Simulation summary

- β-Si3N4(0001) with 6.0 NH2 and 6.0 NH per nm², etch step (*N)2(*NH)Si(SH) + HCl(g) → (*N)2(*NH)SiCl + H2S(g) (HCl replacing SH), 1.50 nm² cell: transition-state theory on HSE06-D3(BJ)//r²SCAN+rVV10 with a ωB97M-V cluster correction (remark: r2SCAN+rVV10 missed its lab check on barriers; a higher saddle may lie on the way; a lower path may exist; a proton is already shared or passed in the adsorbed state; the saddle may be that of another motion) common logarithm of the rate coefficient in s⁻¹ for crossing the barrier from the adsorbed state at 25 °C -23.3, common logarithm of the rate coefficient in s⁻¹ for crossing the barrier from the adsorbed state at 250 °C -7.2, common logarithm of the rate coefficient in s⁻¹ for crossing the barrier from the adsorbed state at 600 °C 1.5